Computed values

Compound  Space group  Functional  Electron band mass [m_e]
monoclinic SnGeSi6O16  C2  PBE+D3(BJ)  0.88